DFT results

[DFT (r2SCAN)] NbSi2 (P6222), C40 structure, in tension along [2-1-10], other stresses relaxed: transverse strain (perpendicular to the load and to [0001], at 15% tensile strain) = -1.3 %, transverse strain (perpendicular to the load and to [0001], at 17.5% tensile strain) = -1.5 %, transverse strain (perpendicular to the load and to [0001], at 20% tensile strain) = -1.5 %, transverse strain (perpendicular to the load and to [0001], at 22.5% tensile strain) = -1.3 %